r2SCANh gives MgVO2 (space group I41/amd) a largest atomic magnetic moment of 2.18 μ_B, a saturation magnetisation μ_0M_s of 0.00 T and an energy change from FM to the most stable non-FM ordering of -249 meV per magnetic atom.

r2SCAN+rVV10 gives monoclinic Bi2NiSiS6 (space group #14) a largest atomic magnetic moment of 1.40 μ_B, a saturation magnetisation μ_0M_s of 0.00 T and an energy change from FM to the most stable non-FM ordering of -4 meV per magnetic atom.

r2SCAN predicts that tetragonal NbO (space group #83) (remark: the magnetic order is undecided) has a largest atomic magnetic moment of 0.10 μ_B, a saturation magnetisation μ_0M_s of 0.05 T and an abs((N_↑ − N_↓)/(N_↑ + N_↓)) at EF of 7 %.

r2SCAN predicts that orthorhombic LaV2Ag (space group #51) has a largest atomic magnetic moment of 1.84 μ_B, a saturation magnetisation μ_0M_s of 0.03 T and an abs((N_↑ − N_↓)/(N_↑ + N_↓)) at EF of 2 %.

r2SCAN predicts that cubic MgTi2Au (space group #216) has a largest atomic magnetic moment of 1.50 μ_B, a saturation magnetisation μ_0M_s of 0.51 T, an abs((N_↑ − N_↓)/(N_↑ + N_↓)) at EF of 49 % and an energy change from FM to the most stable non-FM ordering of 66 meV per magnetic atom.

r2SCAN+U predicts that monoclinic Cr2NbO6 (space group #4) (remark: the magnetic order is undecided) has a largest atomic magnetic moment of 2.16 μ_B, a saturation magnetisation μ_0M_s of 0.61 T, an abs((N_↑ − N_↓)/(N_↑ + N_↓)) at EF of 100 % and an energy change from FM to the most stable non-FM ordering of 1 meV per magnetic atom.

r2SCAN predicts that orthorhombic LiVMo2N4 (space group #58) has a largest atomic magnetic moment of 1.41 μ_B, a saturation magnetisation μ_0M_s of 0.00 T and an energy change from FM to the most stable non-FM ordering of -16 meV per magnetic atom.

r2SCAN+U gives monoclinic Ni2MnO2(BO3) (space group #11) a largest atomic magnetic moment of 3.27 μ_B, a saturation magnetisation μ_0M_s of 0.00 T and an energy change from FM to the most stable non-FM ordering of -5 meV per magnetic atom.